r²SCAN gives a (010)-oriented surface of tungstia (WO₃) (space group Pbcm) a surface energy per unit area of 1.13 J/m2.
r²SCAN gives a (130)-oriented surface of CaSc₄O₆ (space group Cmcm) a surface energy per unit area of 1.07 J/m2.
r²SCAN+rVV10 gives a (101)-oriented surface of MgIn₄Al₂SiP₈ (space group P2) (remark: may be polar) a surface energy per unit area of 0.97 J/m2.
r²SCAN gives a (201)-oriented surface of PbGe₁₂Si₁₁O₄₈ (space group C2) (remark: perhaps lowered by a distortion) a surface energy per unit area of 1.43 J/m2.
When Al2O3 (phase not stated) is measured, the mean surface energy is 0.905 J/m² (face). r²SCAN gives the (11-23) surface of Al2O3 (space group R-3) a surface energy per unit area of 1.63 J/m2.
r²SCAN+U+rVV10 gives a (111)-oriented surface of brannerite-type magnesium metavanadate a surface energy per unit area of 0.96 J/m2.
r²SCAN gives a (116)-oriented surface of SrRh₂As₂ (space group I4/mmm) a surface energy per unit area of 0.75 J/m2.
r²SCAN+U predicts that the (0001) surface of Sr3Ca9N8 (space group R-3) has a surface energy per unit area of 0.71 J/m2.
r²SCAN gives a (110)-oriented surface of Ta₇SnO (space group I-4m2) a surface energy per unit area of 2.12 J/m2.
r²SCAN predicts that a (10-12)-oriented surface of BaPdAs (space group P6₃/mmc) has a surface energy per unit area of 0.69 J/m2.
r²SCAN gives a (10-2)-oriented surface of CaLuSi₂ (space group P2₁/m) a surface energy per unit area of 1.12 J/m2.
r²SCAN gives a (10-12)-oriented surface of Ta₄Rh₃ (space group P6/mmm) a surface energy per unit area of 2.49 J/m2.